[DFT-PBEsol] Pd-Cd compound Pd2Cd3 [P-3m1]: density = 9.495 g/cm³, mean distance to the nearest neighbour = 2.725 Å, lattice constant a = 4.504 Å, lattice constant c = 5.476 Å, mean distance from the Cd site to its first shell of neighbours = 2.931 Å
[DFT-PBEsol] tin molybdenum selenide SnMoSe4 [I-4]: density = 4.931 g/cm³, mean distance to the nearest neighbour = 2.402 Å, lattice constant a = 5.684 Å, lattice constant c = 11.06 Å, mean distance from the Mo site to its 4 nearest neighbours = 2.332 Å
[DFT-PBEsol] NiAs-type PtSb: density = 12.76 g/cm³, mean distance to the nearest neighbour = 2.751 Å, lattice constant a = 4.173 Å, lattice constant c = 5.466 Å, mean distance from the Pt site to its 8 nearest neighbours = 2.761 Å; vs observed: a = 4.13, c = 5.483 Å (NiAs type)
[DFT-PBEsol] calcium germanide CaGe2 [I4/mmm]: density = 4.381 g/cm³, mean distance to the nearest neighbour = 2.548 Å, lattice constant a = 4.157 Å, lattice constant c = 8.130 Å, mean distance from the Ge site to its first shell of neighbours = 2.386 Å
[DFT-PBEsol] Nb2AsP [P-6m2]: density = 7.413 g/cm³, mean distance to the nearest neighbour = 2.546 Å, lattice constant a = 3.332 Å, lattice constant c = 6.797 Å, mean distance from the Nb site to its 6 nearest neighbours = 2.567 Å
[DFT-PBEsol] ordered Sr0.5Ca0.5Te [P4/mmm]: density = 4.715 g/cm³, mean distance to the nearest neighbour = 3.230 Å, mean distance from Sr to its 6 nearest neighbours = 3.230 Å, mean distance from Ca to its 6 nearest neighbours = 3.230 Å
[DFT-PBEsol] ordered InSb0.5P0.5 [P-4m2]: density = 5.329 g/cm³, mean distance to the nearest neighbour = 2.642 Å, mean distance from P to its 4 nearest neighbours = 2.597 Å, mean distance from Sb to its 4 nearest neighbours = 2.778 Å
[DFT-PBEsol] lanthanum scandium arsenide La3ScAs4 [Pm-3m]: density = 5.922 g/cm³, mean distance to the nearest neighbour = 2.988 Å, lattice constant a = 5.977 Å, mean distance from Sc to its 6 nearest neighbours = 2.988 Å, mean distance from La to its 6 nearest neighbours = 2.988 Å
[DFT-PBEsol] TaNbC [P3m1], 1 + 1 superlattice: density = 11.54 g/cm³, mean distance to the nearest neighbour = 2.178 Å, lattice constant a = 3.103 Å, lattice constant c = 4.937 Å, mean distance from Ta to its 3 nearest neighbours = 2.174 Å, mean distance from Nb to its 3 nearest neighbours = 2.185 Å
[DFT-PBEsol] Ba4SeO3 [Pm-3m]: density = 5.522 g/cm³, mean distance to the nearest neighbour = 2.940 Å, lattice constant a = 5.881 Å, mean distance from O to its 6 nearest neighbours = 2.940 Å, mean distance from Se to its 6 nearest neighbours = 2.940 Å
[DFT-PBEsol] Cs-Au compound CsAu2 [P6/mmm]: density = 9.139 g/cm³, mean distance to the nearest neighbour = 3.020 Å, lattice constant a = 4.628 Å, lattice constant c = 5.160 Å, mean distance from the Cs site to its 12 nearest neighbours = 3.715 Å
[DFT-PBEsol] zinc-blende ZnS, under uniaxial strain of -1.5% in the [001] direction: density = 4.221 g/cm³, mean distance to the nearest neighbour = 2.318 Å, shortest distance from S to its first shell of neighbours = 2.318 Å, longest distance from S to its first shell of neighbours = 2.318 Å, mean transverse strain = 0.571 %; vs observed: unstrained ZnS (cubic (-43m), F-43m): density = 4.087 g/cm³ (single crystal)